compound	symmetry	system	method	remark	result
tetragonal potassium tetrahydridoborate(100) slab	-	d_slab = 11.6 Å	PBEsol+D3(BJ)	-	E_vac − E_CBM 0.6 eV
Cs5F4Cl	C2/m, no. 12	-	DFT-HSE06	-	minimum distance between any two atoms 2.952 angstrom
CoLaSr	Cmcm, no. 63	-	PET-OMat-S (machine-learned potential)	without LO-TO splitting	highest optical phonon frequency at Γ 247 cm⁻¹
Al5PSb4(100) slab	I-4, no. 82	d_slab = 14.2 Å	DFT (LDA)	-	E_vac − E_CBM 4.6 eV
TlAt (thallium(I) astatide)	Fm-3m, no. 225	(001) slab, d_slab = 7.0 Å	DFT-HSE06	-	γ_surf 0.1 J/m2
Cd4Pt2Ba	P42/mnm, no. 136	In incorporated on the Cd sublattice, site fraction 1/16	DFT-r2SCAN	-	a-axis length 8.448 angstrom; unit-cell parameter c 4.460 angstrom; average distance from the dopant site to its 9 nearest neighbors 3.002 angstrom; change in average atomic volume 0.278 %
AlAgZr(10-10) slab	P-62m, no. 189	d_slab = 11.7 Å	optPBE-vdW	-	calculated VBM–CBM gap 0.0 eV
Cu5Ni(010) slab	Amm2, no. 38	d_slab = 7.5 Å	DFT-HSE06	-	density of states within about 0.2 eV of the Fermi energy 0.243 states/eV per atom
MoW5Ta2	Pbam, no. 55	neutral W vacancy (site 1 of 3), 32-atom supercell, elemental reference states	DFT-r2SCAN	-	energy of formation 4.0 eV
Fe7Co	Pmmm	neutral Fe vacancy (site 1 of 5), 32-atom cell	r²SCAN+rVV10	doubtful	M_tot per cell 79.92 Bohr magnetons
AlGa4InSb6	Cm, no. 8	neutral Sb vacancy (site 4 of 4), 36-atom supercell, elemental reference states	DFT-HSE06	doubtful: it includes the strain energy of another functional's geometry	energy of formation 3.3 eV
InPt5	-	(010) film, roughly 12 angstroms thick	DFT-PBEsol	-	density of states within about 0.2 eV of the Fermi energy 0.980 states/eV per atom